DFT results

Q: What does DFT (PBE) give for the BaPSe₃ (010) surface [No. 14] (8.1 Å film)?
A: The mean NN distance is 2.434 angstrom, the z_max − z_min of the slab's atomic positions is 7.696 angstrom and the closest atom–atom distance is 2.194 angstrom.

Task: estimate the DFT (PBE) result for the (100) surface of SrPdZnSi2 [I-4m2] (4.3 Å film).
Answer: mean NN distance 2.530 angstrom, z_max − z_min of the slab's atomic positions 3.018 angstrom and closest atom–atom distance 2.346 angstrom

Task: estimate the DFT (r2SCAN) result for the Al₂AsGa₃Sb₄ (100) surface [No. 44] (6.4 Å film).
Answer: mean NN distance 2.596 angstrom, z_max − z_min of the slab's atomic positions 4.883 angstrom and closest atom–atom distance 2.447 angstrom

Task: estimate the DFT (r2SCAN) result for the AsCuSiZr (100) surface [No. 129] (5.5 Å film).
Answer: mean NN distance 2.520 angstrom, z_max − z_min of the slab's atomic positions 4.064 angstrom and closest atom–atom distance 2.386 angstrom

Task: estimate the DFT (PBE) result for the (101̄0) surface of RbC₈ (rubidium graphite) [No. 191] (8.6 Å film).
Answer: mean NN distance 1.612 angstrom, z_max − z_min of the slab's atomic positions 9.117 angstrom and closest atom–atom distance 1.429 angstrom

Task: estimate the DFT (PBEsol) result for a (112̄0) surface slab of ScB₂ (scandium diboride) (about 11 Å thick, with Hf for the outermost Sc).
Answer: mean NN distance 2.000 angstrom, separation of the outermost nuclei along the surface normal 9.489 angstrom and distance from a substituted site to the nearest host atom in the film 2.528 angstrom

Q: What does DFT (PBE) give for the (11-20) surface of Hg5Se2Te3 [R3m] (4.6 Å film)?
A: The mean NN distance is 2.697 angstrom, the z_max − z_min of the slab's atomic positions is 2.983 angstrom and the closest atom–atom distance is 2.621 angstrom.

Task: estimate the DFT (PBEsol) result for the HfN₂Ti (112̄0) surface [No. 187] (4.5 Å film).
Answer: mean NN distance 2.002 angstrom, z_max − z_min of the slab's atomic positions 2.950 angstrom and closest atom–atom distance 1.916 angstrom

Task: estimate the DFT (PBEsol) result for a (100) surface slab of Mg₄O₅Zn (about 13 Å thick ({211} on the underlying cubic axes), with Sn for the outermost Mg).
Answer: mean NN distance 2.034 angstrom, separation of the outermost nuclei along the surface normal 12.52 angstrom and distance from a substituted site to the nearest host atom in the film 2.105 angstrom

Task: estimate the DFT (LDA) result for the (100) surface of TaNiAl2 [I-4m2] (7.5 Å film).
Answer: mean NN distance 2.485 angstrom, z_max − z_min of the slab's atomic positions 6.080 angstrom and closest atom–atom distance 2.384 angstrom

Q: What does DFT (PBEsol) give for the (001) surface of AgO4I [I41/a] (8.8 Å film)?
A: The mean NN distance is 1.899 angstrom, the z_max − z_min of the slab's atomic positions is 7.926 angstrom and the closest atom–atom distance is 1.791 angstrom.

Task: estimate the DFT (PBE) result for the (100) surface of Ni2GaAs [Pmn21] (5.2 Å film).
Answer: mean NN distance 2.334 angstrom, z_max − z_min of the slab's atomic positions 3.580 angstrom and closest atom–atom distance 2.317 angstrom